DFT results

Ti5B6 in #65, partner: MgO(001)
functional: DFT (r2SCAN)
work of adhesion to MgO(001) (r2SCAN): 1.39 J m⁻²
wetting ratio on MgO(001) (r2SCAN): 0.32

Pt3La in #221, partner: MgO(001)
functional: DFT (r2SCAN)
work of adhesion to MgO(001) (r2SCAN): 0.49 J m⁻²
wetting ratio on MgO(001) (r2SCAN): 0.25
γ_int with MgO(001) (r²SCAN): 1.60 J m⁻²

FeTa2 in #140, partner: MgO(001)
functional: DFT (r2SCAN)
work of adhesion to MgO(001) (r2SCAN): 1.54 J m⁻²
wetting ratio on MgO(001) (r2SCAN): 0.27